DFT results

Q: What does r2SCAN on HSE06 geometries give for O on N's site next to Si on B's site in BN (space group F-43m) (charge +1, spin 1/2, about Cs symmetry) (remark: this charge is never the stable one)?
A: The net spin on all the B atoms is 0.56 electrons, the net spin on all the N atoms is 0.15 electrons, the net spin on all the O atoms is 0.12 electrons and the net spin on all the Si atoms is 0.16 electrons.